Relaxed structures from a DFT study of Sn on Ga's site at the As core of the perfect 60° dislocation in GaAs (F-43m)

They can include metastable forms and reference structures, such as a clean host or a free molecule. Learned potentials proposed many of the starting structures, and made any amorphous part.

The defect in the dipole's cell (As288Ga287Sn, charge +1), relaxed in r2SCAN:
576
Lattice="18.9511 -19.7375 -0.8986 22.6495 19.7375 0.508 0 0 16.0337" pbc="T T T"
As 24.825 -0.433 -0.229
As 23.021 -3.707 0.012
Ga 18.359 -2.873 0.004
Ga 25.327 -2.869 0.014
Ga 23.186 -6.171 0.141
As 16.124 -3.752 0.1
As 20.644 -16.858 0.212
Ga 23.021 -16.022 0.209
As 23.189 -13.556 0.237
As 25.608 -10.274 0.231
Ga 20.931 -9.452 0.223
As 20.879 -6.991 0.164
As 27.96 -6.921 0.206
Ga 16.279 -6.197 0.226
As 30.339 -3.435 0.189
Ga 16.124 -16.038 0.27
As 16.278 -13.583 0.329
Ga 25.553 -12.763 0.252
Ga 18.581 -12.742 0.267
As 18.627 -10.285 0.268
Ga 27.955 -9.439 0.271
Ga 30.302 -5.992 0.272
Ga 14.075 -9.497 0.393
As 14.026 -7.073 0.407
As 11.131 -0.63 0.378
As 11.787 -10.291 0.515
Ga 11.619 -2.999 0.477
Ga 32.877 -2.739 0.494
Ga 9.467 -6.377 0.631
As 7.157 -7.052 0.729
As 40.423 -0.436 0.666
As 33.502 -0.318 0.738
Ga 35.912 0.444 0.695
As 9.46 -3.993 0.763
As 36.462 2.867 0.839
Ga 5.152 -2.852 0.888
Ga 32.139 3.969 1.009
Ga 34.445 7.039 0.963
As 5.701 -0.437 1.078
Ga 8.121 0.341 1.079
Ga 1.192 0.444 1.051
As 8.82 2.748 1.14
As 29.903 3.111 1.144
As 32.132 6.358 1.062
Ga 27.562 7.074 1.241
Ga 29.812 10.276 1.167
Ga 11.357 3.456 1.268
As 11.316 6.004 1.25
Ga 13.653 6.926 1.327
As 13.658 9.445 1.275
As 27.521 9.494 1.259
Ga 16.003 10.272 1.349
Ga 25.327 13.588 1.343
Ga 25.448 3.743 1.412
As 18.407 6.154 1.408
As 25.315 6.188 1.353
Ga 20.714 6.983 1.404
As 20.67 9.444 1.377
Ga 22.973 10.281 1.352
As 23.025 12.737 1.382
As 16.064 12.76 1.355
Ga 18.424 13.557 1.398
As 25.491 16.041 1.424
As 14.448 -0.538 1.547
As 16.256 2.838 1.464
As 23.213 2.861 1.504
Ga 18.56 3.69 1.492
As 18.619 16.021 1.459
Ga 20.992 16.864 1.468
As 21.366 -0.439 1.749
Ga 16.68 0.393 1.667
Ga 23.623 0.423 1.731
As 28.276 -0.358 1.772
As 19.531 -3.715 2.028
Ga 21.806 -2.878 1.987
As 26.609 -3.657 2.063
Ga 14.94 -2.921 2.077
Ga 28.953 -2.77 2.121
Ga 30.27 0.904 2.066
Ga 19.536 -16.021 2.224
Ga 22.04 -12.732 2.242
As 22.095 -10.267 2.229
Ga 24.425 -9.452 2.225
As 17.428 -7.014 2.231
As 24.392 -6.976 2.161
Ga 19.707 -6.17 2.16
Ga 26.72 -6.137 2.186
As 17.201 -16.884 2.261
As 19.711 -13.563 2.264
Ga 15.184 -12.736 2.349
As 29.119 -10.318 2.294
Ga 17.488 -9.462 2.278
As 31.477 -6.887 2.307
As 15.206 -10.302 2.381
Ga 12.87 -6.272 2.419
As 12.761 -3.856 2.417
Ga 10.638 -9.526 2.542
Ga 33.855 -6.122 2.454
As 34.014 -3.637 2.505
As 10.614 -7.126 2.603
Ga 36.45 -2.862 2.57
As 36.968 -0.432 2.688
Ga 39.349 0.421 2.679
Ga 6.068 -6.208 2.758
Ga 8.447 -3.09 2.809
Ga 32.571 0.73 2.786
As 6.15 -3.776 2.86
Ga 35.464 3.787 2.864
As 35.541 6.21 2.946
As 2.266 -0.413 3.048
As 33.172 3.086 2.982
As 9.044 -0.725 3.097
Ga 4.641 0.442 3.08
As 5.202 2.867 3.108
Ga 7.648 3.625 3.138
Ga 30.996 7.113 3.09
As 30.964 9.516 3.148
Ga 28.762 3.904 3.166
As 7.759 6.115 3.162
As 28.718 6.312 3.228
Ga 10.138 6.892 3.233
As 12.669 2.711 3.308
As 24.112 9.456 3.348
Ga 12.489 10.32 3.259
Ga 26.392 10.305 3.28
As 26.422 12.741 3.329
Ga 13.143 0.244 3.425
As 26.599 2.914 3.422
Ga 14.991 3.641 3.424
As 14.88 6.125 3.355
As 21.884 6.16 3.413
Ga 17.209 6.968 3.398
Ga 24.163 7.007 3.362
As 17.18 9.444 3.362
Ga 19.51 10.264 3.381
As 19.571 12.729 3.399
Ga 21.898 13.564 3.396
Ga 24.423 16.892 3.444
As 19.769 2.86 3.521
Ga 22.043 3.705 3.493
As 22.092 16.023 3.462
As 17.901 -0.443 3.719
Ga 20.163 0.414 3.712
Ga 27.046 0.498 3.724
As 24.826 -0.433 3.779
As 23.024 -3.707 4.02
Ga 18.345 -2.875 4.006
Ga 25.329 -2.868 4.023
Ga 23.187 -6.171 4.149
As 16.109 -3.752 4.094
As 20.644 -16.858 4.22
Ga 23.022 -16.022 4.215
As 23.189 -13.556 4.245
As 25.608 -10.273 4.239
Ga 20.931 -9.452 4.231
As 20.88 -6.991 4.172
As 27.96 -6.92 4.215
Ga 16.273 -6.194 4.233
As 30.339 -3.435 4.197
Ga 16.124 -16.039 4.278
As 16.279 -13.586 4.337
Ga 25.553 -12.763 4.26
Ga 18.582 -12.742 4.276
As 18.628 -10.286 4.276
Ga 27.955 -9.439 4.279
Ga 30.302 -5.992 4.281
Ga 14.071 -9.486 4.396
As 14.018 -7.063 4.4
Ga 11.64 -3.013 4.427
As 11.137 -0.641 4.391
As 11.787 -10.29 4.522
Ga 32.877 -2.739 4.503
Ga 9.47 -6.37 4.632
As 7.159 -7.05 4.736
As 40.423 -0.436 4.674
As 33.501 -0.318 4.747
Ga 35.912 0.444 4.703
As 9.47 -3.987 4.762
As 36.462 2.867 4.848
Ga 5.16 -2.854 4.888
Ga 32.139 3.969 5.017
Ga 34.445 7.04 4.971
As 5.704 -0.438 5.084
Ga 8.125 0.339 5.074
Ga 1.192 0.445 5.057
As 8.82 2.747 5.146
As 32.132 6.358 5.07
As 29.903 3.111 5.153
Ga 27.562 7.075 5.25
Ga 29.812 10.279 5.174
Ga 11.354 3.458 5.271
As 11.315 6.005 5.258
Ga 13.653 6.926 5.335
As 13.658 9.446 5.284
As 27.522 9.495 5.267
Ga 25.448 3.743 5.421
As 18.407 6.154 5.416
As 25.315 6.188 5.362
Ga 20.714 6.983 5.412
As 20.67 9.444 5.385
Ga 16.003 10.272 5.357
Ga 22.973 10.281 5.36
As 23.026 12.738 5.39
As 16.064 12.76 5.363
Ga 18.424 13.557 5.406
Ga 25.327 13.589 5.35
As 25.497 16.041 5.431
As 14.447 -0.539 5.549
As 16.256 2.838 5.47
As 23.213 2.861 5.512
Ga 18.559 3.69 5.499
As 18.618 16.021 5.468
Ga 20.99 16.864 5.476
Ga 16.679 0.393 5.674
Ga 23.624 0.423 5.74
As 21.367 -0.439 5.757
As 28.275 -0.358 5.781
As 19.531 -3.716 6.029
Ga 21.806 -2.879 5.993
As 26.609 -3.656 6.072
Ga 14.941 -2.92 6.076
Ga 28.953 -2.77 6.13
Ga 30.269 0.905 6.075
Ga 19.536 -16.021 6.232
Ga 22.04 -12.732 6.25
As 22.095 -10.267 6.238
Ga 24.425 -9.452 6.233
As 17.427 -7.014 6.235
As 24.392 -6.976 6.17
Ga 19.706 -6.171 6.167
Ga 26.72 -6.137 6.195
As 17.201 -16.884 6.269
As 19.711 -13.563 6.272
As 29.119 -10.318 6.302
Ga 17.488 -9.462 6.285
As 31.477 -6.887 6.316
Ga 15.184 -12.737 6.354
As 15.205 -10.302 6.381
Ga 12.87 -6.274 6.418
As 12.761 -3.859 6.393
Ga 10.638 -9.526 6.548
Ga 33.855 -6.122 6.462
As 34.014 -3.637 6.514
As 10.614 -7.125 6.606
Ga 36.45 -2.862 6.579
As 36.968 -0.432 6.696
Ga 39.349 0.421 6.687
Ga 6.069 -6.208 6.762
Ga 8.451 -3.09 6.802
Ga 32.571 0.73 6.795
As 6.152 -3.776 6.865
Ga 35.464 3.787 6.872
As 33.172 3.085 6.99
As 35.541 6.209 6.953
As 9.043 -0.723 7.101
As 2.263 -0.413 7.055
Ga 4.637 0.443 7.081
As 5.201 2.867 7.115
Ga 7.647 3.627 7.143
Ga 30.996 7.113 7.098
Ga 28.762 3.904 7.174
As 7.759 6.115 7.17
As 28.718 6.311 7.236
Ga 10.138 6.892 7.24
As 30.964 9.516 7.155
As 12.669 2.713 7.313
Ga 12.489 10.32 7.266
Ga 26.393 10.305 7.287
As 26.423 12.742 7.337
Ga 13.135 0.247 7.418
As 26.599 2.914 7.431
Ga 14.993 3.642 7.43
As 14.881 6.125 7.363
As 21.884 6.161 7.421
Ga 17.21 6.968 7.406
Ga 24.163 7.007 7.37
As 17.181 9.445 7.37
As 24.113 9.456 7.356
Ga 19.51 10.264 7.389
As 19.571 12.729 7.407
Ga 21.899 13.564 7.404
Ga 24.423 16.892 7.448
As 19.77 2.86 7.528
Ga 22.044 3.705 7.501
As 22.091 16.023 7.469
As 17.903 -0.443 7.724
Ga 20.165 0.415 7.719
Ga 27.046 0.498 7.732
As 24.826 -0.433 7.787
As 23.021 -3.707 8.029
Ga 18.356 -2.875 8.009
Ga 25.327 -2.869 8.031
As 16.121 -3.755 8.088
As 20.643 -16.858 8.228
Ga 23.021 -16.021 8.223
As 25.608 -10.274 8.248
Ga 20.931 -9.452 8.24
As 20.879 -6.991 8.18
As 27.96 -6.921 8.223
Ga 16.28 -6.197 8.24
Ga 23.186 -6.171 8.158
As 30.339 -3.435 8.206
Ga 16.124 -16.038 8.287
As 16.278 -13.584 8.345
As 23.189 -13.556 8.253
Ga 25.552 -12.763 8.268
Ga 18.581 -12.742 8.284
As 18.627 -10.285 8.284
Ga 27.955 -9.44 8.287
Ga 30.302 -5.992 8.289
Ga 14.075 -9.498 8.4
As 14.025 -7.074 8.395
Ga 11.63 -3.003 8.38
As 11.132 -0.634 8.4
As 11.787 -10.292 8.528
Ga 32.877 -2.739 8.511
Ga 9.468 -6.374 8.632
As 7.158 -7.051 8.742
As 40.423 -0.436 8.682
Ga 35.912 0.444 8.712
As 9.473 -3.988 8.761
As 33.502 -0.318 8.755
Ga 5.153 -2.853 8.887
As 36.462 2.867 8.856
Ga 32.139 3.968 9.026
Ga 34.445 7.038 8.979
As 5.692 -0.437 9.09
Ga 8.105 0.348 9.063
Ga 1.191 0.445 9.065
As 32.132 6.357 9.078
As 8.816 2.749 9.153
As 29.903 3.11 9.161
Ga 29.813 10.277 9.181
Ga 11.355 3.458 9.275
As 11.315 6.005 9.267
Ga 13.654 6.926 9.343
Ga 27.563 7.074 9.258
As 13.658 9.446 9.292
As 27.522 9.495 9.275
Ga 25.448 3.743 9.429
As 18.408 6.154 9.424
As 25.315 6.188 9.37
Ga 20.714 6.983 9.42
As 20.67 9.444 9.394
Ga 16.004 10.272 9.366
Ga 22.974 10.281 9.368
As 23.026 12.738 9.398
As 16.064 12.76 9.371
Ga 18.424 13.557 9.414
Ga 25.327 13.588 9.357
As 25.492 16.041 9.436
As 14.451 -0.541 9.549
As 16.258 2.839 9.477
As 23.213 2.861 9.52
Ga 18.562 3.69 9.507
As 18.619 16.021 9.476
Ga 20.992 16.864 9.484
Ga 16.685 0.395 9.68
Ga 23.624 0.422 9.748
As 21.367 -0.439 9.765
As 28.275 -0.358 9.789
As 19.527 -3.715 10.04
Ga 21.804 -2.879 10.003
As 26.608 -3.657 10.08
Ga 14.994 -2.908 10.078
Ga 28.952 -2.771 10.138
Ga 30.27 0.904 10.083
Ga 19.536 -16.021 10.24
As 22.095 -10.267 10.246
Ga 24.425 -9.452 10.242
As 17.428 -7.015 10.244
As 24.392 -6.977 10.178
Ga 19.708 -6.17 10.176
Ga 26.719 -6.137 10.203
As 17.201 -16.884 10.278
As 19.711 -13.563 10.281
Ga 22.039 -12.732 10.258
As 29.119 -10.318 10.311
Ga 17.489 -9.463 10.294
As 31.477 -6.887 10.324
As 12.82 -3.907 10.294
Ga 15.184 -12.736 10.364
As 15.204 -10.3 10.392
Ga 12.88 -6.332 10.423
Ga 33.854 -6.122 10.471
As 34.014 -3.637 10.522
Ga 10.638 -9.536 10.556
As 10.609 -7.131 10.608
Ga 36.45 -2.863 10.587
As 36.968 -0.432 10.705
Ga 39.35 0.421 10.696
Ga 6.07 -6.209 10.769
Ga 8.435 -3.078 10.781
Ga 32.571 0.73 10.803
As 6.141 -3.773 10.868
Ga 35.464 3.787 10.88
As 33.173 3.085 10.998
As 35.541 6.21 10.962
As 9.003 -0.704 11.105
As 2.262 -0.413 11.064
Ga 4.633 0.446 11.091
As 5.199 2.868 11.124
Ga 30.996 7.111 11.106
Ga 7.645 3.625 11.153
Ga 28.762 3.903 11.183
As 7.758 6.114 11.178
As 28.718 6.31 11.244
As 30.962 9.513 11.163
As 12.68 2.73 11.323
Ga 10.138 6.891 11.25
Ga 12.489 10.319 11.275
Ga 26.393 10.305 11.295
As 26.423 12.742 11.345
Ga 13.187 0.278 11.429
As 26.599 2.913 11.439
Ga 15.006 3.65 11.441
As 14.883 6.13 11.372
As 21.884 6.16 11.429
Ga 17.212 6.971 11.415
Ga 24.163 7.007 11.378
As 17.182 9.446 11.379
As 24.113 9.456 11.365
Ga 19.511 10.265 11.398
As 19.571 12.73 11.416
Ga 21.899 13.565 11.412
As 19.769 2.86 11.537
Ga 22.044 3.705 11.509
As 22.093 16.023 11.478
Ga 24.425 16.891 11.458
As 17.903 -0.443 11.733
Ga 20.166 0.415 11.728
Ga 27.046 0.498 11.741
As 24.825 -0.433 11.796
As 23.021 -3.708 12.037
Ga 18.352 -2.874 12.023
Ga 25.327 -2.869 12.04
As 16.113 -3.755 12.112
As 20.643 -16.858 12.237
Ga 23.02 -16.022 12.234
Ga 20.931 -9.452 12.248
As 20.879 -6.991 12.188
As 27.96 -6.921 12.231
Ga 16.284 -6.199 12.25
Ga 23.187 -6.171 12.166
As 30.339 -3.435 12.214
Ga 16.124 -16.038 12.295
As 23.189 -13.556 12.262
Ga 25.552 -12.764 12.277
Ga 18.581 -12.742 12.293
As 18.627 -10.286 12.293
As 25.608 -10.274 12.256
Ga 27.955 -9.44 12.296
Ga 30.302 -5.992 12.298
As 16.278 -13.584 12.354
Ga 14.074 -9.497 12.413
As 14.027 -7.069 12.419
Sn 11.672 -3.015 12.449
As 11.105 -0.499 12.378
As 11.787 -10.292 12.539
Ga 32.877 -2.739 12.52
Ga 9.47 -6.412 12.646
As 40.423 -0.436 12.691
Ga 35.912 0.444 12.72
As 7.151 -7.057 12.751
As 9.348 -4.016 12.787
As 33.501 -0.318 12.764
Ga 5.158 -2.853 12.904
As 36.462 2.867 12.865
Ga 32.139 3.968 13.034
Ga 34.445 7.037 12.988
As 5.686 -0.434 13.102
Ga 8.091 0.346 13.103
Ga 1.191 0.445 13.075
As 32.132 6.358 13.087
As 8.814 2.748 13.164
As 29.903 3.111 13.17
Ga 29.81 10.269 13.19
Ga 11.36 3.458 13.295
As 11.315 6.004 13.276
Ga 27.562 7.072 13.266
As 13.658 9.445 13.301
As 27.518 9.492 13.284
Ga 25.448 3.742 13.437
As 18.408 6.154 13.433
As 25.314 6.187 13.379
Ga 13.654 6.926 13.353
Ga 20.714 6.983 13.429
As 20.67 9.444 13.402
Ga 16.004 10.272 13.375
Ga 22.974 10.281 13.377
As 23.026 12.738 13.407
As 16.064 12.76 13.38
Ga 18.424 13.557 13.423
Ga 25.328 13.588 13.367
As 25.496 16.042 13.446
As 16.258 2.839 13.49
As 23.213 2.86 13.529
Ga 18.563 3.689 13.517
As 18.619 16.021 13.484
Ga 20.992 16.864 13.493
As 14.444 -0.536 13.573
Ga 16.685 0.393 13.689
As 21.367 -0.439 13.774
As 28.275 -0.358 13.797
Ga 23.624 0.422 13.757
Ga 21.804 -2.879 14.011
As 19.528 -3.715 14.05
As 26.608 -3.657 14.088
Ga 14.987 -2.91 14.11
Ga 28.953 -2.771 14.146
Ga 30.269 0.904 14.091
Ga 19.536 -16.021 14.25
Ga 24.425 -9.452 14.25
As 24.392 -6.977 14.186
Ga 19.708 -6.17 14.185
Ga 26.72 -6.137 14.211
As 17.201 -16.884 14.286
As 19.711 -13.563 14.289
Ga 22.04 -12.732 14.267
As 22.095 -10.267 14.255
As 29.119 -10.318 14.319
Ga 17.489 -9.463 14.303
As 17.429 -7.015 14.255
As 31.477 -6.887 14.333
Ga 15.184 -12.736 14.373
As 15.205 -10.3 14.404
Ga 12.88 -6.326 14.45
Ga 33.855 -6.122 14.479
As 34.015 -3.637 14.531
Ga 10.639 -9.533 14.567
As 10.61 -7.128 14.63
As 12.834 -3.899 14.556
Ga 36.45 -2.862 14.595
As 36.969 -0.432 14.713
Ga 39.35 0.421 14.704
Ga 6.068 -6.212 14.785
Ga 32.571 0.73 14.812
As 6.134 -3.778 14.888
Ga 8.421 -3.07 14.871
Ga 35.464 3.787 14.889
As 33.173 3.086 15.007
As 35.541 6.21 14.971
As 9.034 -0.714 15.124
As 2.263 -0.413 15.074
Ga 4.635 0.445 15.111
As 5.2 2.868 15.134
Ga 30.996 7.112 15.115
Ga 7.646 3.626 15.166
Ga 28.762 3.904 15.191
As 7.759 6.115 15.187
As 30.963 9.515 15.173
As 12.672 2.71 15.337
As 28.718 6.311 15.253
Ga 10.138 6.892 15.26
Ga 12.489 10.32 15.284
Ga 26.392 10.304 15.305
As 26.599 2.914 15.448
As 14.881 6.125 15.381
As 21.884 6.16 15.438
Ga 17.21 6.968 15.424
Ga 24.163 7.006 15.387
As 17.181 9.444 15.387
As 24.112 9.456 15.374
Ga 19.51 10.264 15.406
As 19.571 12.729 15.424
As 26.421 12.74 15.354
Ga 21.899 13.564 15.421
Ga 13.154 0.245 15.465
As 19.77 2.86 15.547
Ga 14.995 3.642 15.451
Ga 22.044 3.705 15.518
As 22.093 16.023 15.486
Ga 24.425 16.891 15.468
As 17.901 -0.443 15.744
Ga 20.164 0.415 15.737
Ga 27.046 0.498 15.749
